Computed values

According to r2SCAN on HSE06 geometries, a fluorine dopant on a carbon site neighboring a vanadium dopant on a silicon site in 4H-SiC (4H polytype, charge +3, spin 1/2, on the quasi-cubic site of C and the quasi-cubic site of Si, about C1 symmetry, nucleus: C with 3 Si at 1.86 to 1.87 Å and 1 V at 1.96 Å, 1.96 Å from the atom with the most spin) has a net spin on the atom (in its Voronoi cell) of 0.026 electrons. According to PBEsol on HSE06 geometries, Al on Hf's site next to interstitial Li in monoclinic HfO2 in P21/c (charge +1, spin 1/2, about C1 symmetry, nucleus: Hf with 7 O at 2.06 to 2.21 Å, 3.19 Å from the atom with the most spin) has a net spin on the atom (in its Voronoi cell) of -0.004 electrons.